{"compound": "the aqueous oxidation of the Ge-Ge bond of Ge(OH)F2-GeH3 (a cluster model of germanium) by H2O2", "system": "3 further explicit waters, etchant at 1 mol/L, an alternative to the lowest path found, multistep oxidation", "method": "ωB97M-V/C-PCM//B3LYP-D4", "remark": "this method missed its lab check; ωB97M-V's barriers for Ge and SiGe are far above those from measured etch rates", "Gibbs energy of activation at 25 °C taken as the largest increase from the reactants or any preceding minimum [kJ mol⁻¹]": 103.6}
{"compound": "hexagonal La2O3", "space_group": "P-3m1", "system": "C on La's site, net spin 1 μB at charge -2 and 2 μB at charge -3, in a metastable form at charge -2", "method": "DD-r²SCAN", "remark": "one charge is never the lowest (negative U); the same atoms are lower as another defect; such values missed their lab check", "vertical optical emission energy, conduction band to defect, charge -2 before capture [eV]": 0.86, "vertical electron photoionization energy of the defect in charge state -3 [eV]": 3.47}
{"compound": "quartz (SiO₂)", "space_group": "#154", "system": "N_{O}-Mg_{Si} pair, lowest-energy configuration for each charge state", "method": "DFT-HSE06", "remark": "the supercell may bias an open shell's anisotropy; depends on the cell's size; not checked against measurements", "formation energy shift per percent of tensile biaxial (001) strain, q = +1, at E_F = E_V [meV/%]": -1, "rate of change of the formation energy with uniaxial-stress tensile strain along [100], q = +1, Fermi energy at the valence band edge, lowest value over orientations [meV/%]": -12, "maximum strain derivative of the defect formation energy over orientations, uniaxial tension along [100], charge state +1, Fermi level at the VBM [meV/%]": 9}
{"compound": "monoclinic (P21/c) ZrO2 with Pr on 12.5% of the cation sites and compensating vacancies on 3.12% of the O sites", "system": "stress-free, one quasi-random Zr28Pr4O62 cell", "method": "DFT-r2SCAN", "remark": "not checked against measurements", "pseudocubic short-axis length [angstrom]": 5.220, "intermediate pseudocubic lattice parameter [angstrom]": 5.272, "longest pseudocubic lattice parameter [angstrom]": 5.375}
{"compound": "hexagonal GaN", "system": "Tc on Ga's site, charge +1, spin 1/2, about Cs symmetry, nucleus: Ga with 4 N at 1.92 to 2.01 Å, 3.12 Å from the atom with the most spin", "method": "r²SCAN on HSE06 geometries", "⁶⁹Ga quadrupolar coupling constant C_Q [MHz]": 22.6, "Voronoi atomic spin population ρ [electrons]": 0.013}
{"compound": "bare (100) face of Mo", "system": "recoil ejection of Mo from the surface, θ = 0° kick along the outward normal to the uppermost atom (Mo, 9 Mo-Mo bonds), 0.79 nm² cell, 0 K", "method": "RPBE on r²SCAN geometries", "remark": "the same calculation in r2SCAN missed its lab check on differences between elements' cohesive energies", "ΔE for removal of neutral Mo to infinity (all atoms frozen) [eV]": 6.24}
{"compound": "substitutional As on an In site near the HfO₂/InAs(001) interface with In-terminated InAs", "system": "at a depth of 0.9 Å in InAs from interface 2 with HfO₂, bottom InAs(001) face with cation termination, site with bonds to 2 As and 2 O", "method": "DFT-HSE06", "remark": "one site in one model", "total spin magnetization in charge state 0 [μB]": 0.00, "As–O bond length, the shortest bond of the As atom, in charge state 0 [angstrom]": 1.762, "partial charge of the arsenic atom from intrinsic atomic orbitals, charge state 0 [e]": 0.61}
{"compound": "clean β-Ga₂O₃(010) slab", "system": "C atom (in C4H12N2Si; bonded to 3 H and N; C-N 1.49 Å; one of 3 alike) of reacted SiH(NMe2)3 (split into C4H12N2Si (on Ga and O), H (on Ga) and C2H6N (on Ga)), surface concentration Γ = 0.73 nm⁻²", "method": "HSE06 ΔSCF on r²SCAN+rVV10 geometries", "remark": "its lab check passed, but had no case like this; the surface is metastable, as it has a lower form; other products may be lower", "E_B(C 1s) (adsorbate-free surface E_vac = 0, calibrated to one experimental line) [eV]": 291.43}
{"compound": "Au-Al compound AuAl₂", "space_group": "#225", "system": "La_{Au}, rich limits from the elemental reference phases or the onset of spontaneous vacancy formation, neglecting secondary compound phases", "method": "PBEsol on r²SCAN geometries", "remark": "not checked against measurements", "dissolution energy of La from bulk La (Au-rich) [eV]": 3.56, "dissolution energy of La from bulk La (Al-rich) [eV]": 2.20}
{"compound": "fluorite CaF₂", "system": "Fᵢ-Fᵢ pair, lowest-energy configuration for each charge state", "method": "HSEsol", "remark": "the spin is unsure; not checked against measurements", "ε(0/+) − E_v [eV]": 1.01, "pressure coefficient of the (+1/0) charge transition level with respect to the valence band edge [meV/GPa]": -23, "pressure coefficient of E_C − ε(+1/0) [meV/GPa]": 92}
{"compound": "clean (111) facet of bixbyite-structured In₂O₃", "system": "Cl atom (bonded to 2 In of the surface) of reacted SiHCl3 (split into Cl2HSi (on O) and Cl (on In)), surface concentration Γ = 0.56 nm⁻²", "method": "r²SCAN ΔSCF on r²SCAN+rVV10 geometries", "remark": "its lab check passed, but had no case like this; other products may be lower", "E_B(Cl 2p3/2) (adsorbate-free surface E_vac = 0, calibrated to one experimental line) [eV]": 203.37}
{"compound": "protolytic elimination of HCl from MoHCl₃ + H₂ to form MoH₂Cl₂ in the gas phase", "method": "transition-state theory with Eckart tunneling on PW6B95-D3(BJ)//ωB97X-D3(BJ)", "remark": "the same calculation in ωB97M-V missed its lab check on rates", "log10 k at 100 °C (high-pressure limit, k in cm³ molecule⁻¹ s⁻¹)": -30.2, "log10 k at 200 °C (high-pressure limit, k in cm³ molecule⁻¹ s⁻¹)": -26.2, "log10 k at 300 °C (high-pressure limit, k in cm³ molecule⁻¹ s⁻¹)": -23.6, "log10 k at 400 °C (high-pressure limit, k in cm³ molecule⁻¹ s⁻¹)": -21.7}
{"compound": "Nb2N", "space_group": "P-31m", "system": "Os on Nb's site", "method": "DFT-r2SCAN", "Bader charge on Os [e]": -0.39, "Os site moment, m(Os) [μB]": 0, "relaxation volume ΔV_rel [Å^3]": -2.9, "d_min(Os-N) [angstrom]": 2.06}
{"compound": "NbSi₂ (niobium silicide)", "space_group": "#180", "system": "self-supporting film (orientation (0001), thickness 1.1 nm), 5-layer slab at 300 K, current in the [10-10] direction", "method": "DFT-r2SCAN", "remark": "not checked against measurements", "ballistic-limit G/W (chemical potential shift Δμ = -0.2 eV) [G₀/nm]": 7.46, "ballistic-limit G/W (chemical potential shift Δμ = -0.1 eV) [G₀/nm]": 7.55, "ballistic-limit G/W (chemical potential shift Δμ = +0.1 eV) [G₀/nm]": 6.62, "ballistic-limit G/W (chemical potential shift Δμ = +0.2 eV) [G₀/nm]": 6.51}
{"compound": "NiCl₂ on the Ni-terminated (100) surface of δ-Ni₂Si (axes b < a < c) bearing 11.5 H atoms per nm²", "system": "lateral cell area: 1.05 nm²", "method": "r²SCAN+rVV10//rev-vdW-DF2", "remark": "the same calculation in rev-vdW-DF2 missed its lab check on clean surfaces", "chemisorption or physisorption energy (negative if bound) [eV]": -2.49, "adsorption energy penalty vs. the clean surface (positive = weaker binding) [eV]": 1.20}
{"compound": "C_O with added H near the a-HfO₂/a-In₃GaZn₂O₈ interface", "system": "2.5 Å deep in a-In₃GaZn₂O₈, measured from interface 1", "method": "HISS", "remark": "one site in one model; shallow levels aren't counted; the passivant doesn't stay bonded at the defect; includes a wider rearrangement of the stack; its depth differs with its charge", "stable defect charge at E_F − E_V = 0, with E_V that of a-In₃GaZn₂O₈ [e]": 7, "q(E_F = E_CBM), a-In₃GaZn₂O₈ [e]": 3}
{"compound": "NF₃ at the mono-H-terminated Si(110) surface, one H per topmost Si", "system": "molecularly adsorbed at 0.80 per nm²", "method": "ωB97M-V//r²SCAN+rVV10", "remark": "not checked against measurements; at best metastable, as a reacted form is lower in r2SCAN+rVV10", "E_slab+ads − E_slab − E_ads,free [eV]": -0.16}
{"compound": "Rh(111) (clean)", "system": "band of the antisymmetric Rh-N stretch of NH2 bonded to two Rh (2 modes per cell) at the reacting site after the step N2H4 → NH2* + NH2* (N2H4 dissociates at its N-N bond), A_cell = 1.0 nm²", "method": "DFT-PBEsol", "remark": "the product may have lower forms", "bond length averaged over the stretching bonds [angstrom]": 2.045}
{"compound": "monoanion [TaO(C₂H₄NO₂)(OH)₃]⁻ in water solution", "system": "distorted octahedral, singlet, ligand bound by 1 O on N and 1 carbonyl O, protonated at amide N; ligand, in any protonation state: acetohydroxamate", "method": "B3LYP-D4/C-PCM with no outer waters", "harmonic frequency of the highest-energy normal mode [1/cm]": 3822}
{"compound": "amorphous In-Ga-Zn oxide (In:Ga:Zn = 3:1:1)", "system": "O atom (bonded to 3 In and 1 Ga; to 3 In and 1 Zn without the defect; 3.85 Å from the defect) at an O vacancy with one H 3.9 Å away (charge +1; as H on metal; the missing O was bonded to 1 In and 3 Zn; the metals nearest to the vacant site are Zn at 2.0 Å, Zn at 2.1 Å, Zn at 2.4 Å, In at 2.5 Å and In at 3.0 Å)", "method": "DFT-r2SCAN", "remark": "not checked against measurements; a learned potential made the glass; without the cell's charged background, about 0.2 eV higher per unit of positive charge; with the core hole its sign may differ", "initial-state oxygen 1s core-electron binding energy minus its mean value in the film without defects [eV]": -0.62, "initial-state contribution to the O 1s binding energy shift, referenced to the same atom with no defect present [eV]": 0.11}
{"compound": "a bilayer of ZrSSe (S-Zr-Se from the bottom) on SnS2 midway between AbC AcB and AbC BaC stacking", "system": "sites lettered from the bottom, anions in capitals, strained to a common lattice", "method": "rev-vdW-DF2", "remark": "not checked against measurements; sensitive to the choice of valence shells", "energy referenced to the AbC AcB stacking order [meV per unit cell]": 6.74, "perpendicular distance between facing atomic planes of neighbouring layers [angstrom]": 3.068}
{"compound": "gas-phase dissociative electron attachment e⁻ + CoCp(CO)(OH2) → CoCp(OH2)⁻ (rearranged) + CO", "method": "PBE0-D3(BJ)//ωB97X-D3(BJ)", "remark": "not checked against measurements; a ground state's spin is unsure", "thermochemical reaction threshold ΔE(0 K) [eV]": 0.29}
{"compound": "monoclinic HfO₂", "space_group": "#14", "system": "Liᵢ-Sr_{Hf} pair, M_tot = 1 μ_B at q = 0, M_tot = 0 μ_B at q = -1, metastable state at q = -1", "method": "DFT-r2SCAN", "remark": "one charge is never the lowest (negative U); the host also self-traps holes; such energies were too low in their lab check", "optical ionization energy (vertical) for hole detrapping from charge 0 [eV]": 1.77}
{"compound": "monoclinic ZrO₂", "system": "Os_{Zr}, charge 0, spin 1, about C1 symmetry, nucleus: Zr with 7 O at 2.04 to 2.31 Å, 3.41 Å from the atom with the most spin", "method": "r²SCAN on HSE06 geometries", "remark": "not checked against measurements", "e²qQ/h (⁹¹Zr) [MHz]": -26.7}